Computed values

| formula | case | functional | remark | result |
|---|---|---|---|---|
| amorphous InGaZnO4 with an amorphous SiO2 overlayer | O atom (bonded to 2 Si at 1.67 to 1.68 Å and 1 In at 2.34 Å; 5.4 Å from the defect's centre; 2.9 Å into the amorphous SiO2 from the interface) at an O vacancy (charge +2; 1.3 Å into the amorphous InGaZnO4 from the interface) in a stack | PBEsol ΔSCF on HSE06 geometries | atoms' shifts narrowly missed their lab check; one small model of the interface; includes a wider rearrangement of the stack; atoms move off their sites | contribution of final-state screening to the oxygen 1s XPS shift compared with the same atom without the defect -0.46 eV |
| Al2O3/Al0.25Ga0.75N(0001) stack | O atom (bonded to 3 Al at 1.86 to 1.91 Å; 2.4 Å from the defect's centre; 1.3 Å into the amorphous Al2O3 from the interface at the N face (000-1) of Al0.25Ga0.75N) at an O vacancy (charge +2; 3.2 Å into the amorphous Al2O3 from the interface at the N face (000-1) of Al0.25Ga0.75N) in a stack | PBEsol ΔSCF on HSE06 geometries | atoms' shifts narrowly missed their lab check; one small model of the interface; the glass has partly ordered; includes a wider rearrangement of the stack; atoms move off their sites | ΔBE(O 1s), final-state component, w.r.t. avg. BE inside defect-free a-Al2O3 -0.32 eV |
| hydroxylated (0001) surface of wurtzite ZnO with 5.6 bridging OH groups per nm² | surface O atom (bonded to H and Zn, and to Ga of the adsorbate; donating an H bond to O; 0.4 Å above the adsorbate-free surface's top heavy atom) beside the adsorbed product of the step O-H* + GaMe3 → O-GaMe2* + CH4, surface coverage 0.92 nm⁻² | r2SCAN ΔSCF on r2SCAN+rVV10 geometries | its lab check passed, but had no case like this; the slab has an unscreened polarization field; the product may have lower forms | final-state relaxation term in BE(O 1s) − BE(substrate O 1s) 1.07 eV |
| o-HfO2(100) on a-SiO2 | O atom (bonded to 2 Si at 1.58 to 1.82 Å with an angle of 89°; 2.4 Å from the defect's centre; 2.3 Å into the amorphous SiO2 from the interface) at interstitial O (charge -2; 4.1 Å into the amorphous SiO2 from the interface) in a stack | PBEsol ΔSCF on HSE06 geometries | atoms' shifts narrowly missed their lab check; one small model of the interface; atoms move off their sites; includes this model's interface dipole | total minus initial-state O 1s binding-energy shift, both referenced to the average inside orthorhombic HfO2 without the defect 1.17 eV |